crystal  symmetry  case  method  DOS within ~0.2 eV of E_F [states/eV per atom]
TaW  Cmmm  (010) surface, 11.5 Å film  GGA-PBE  0.839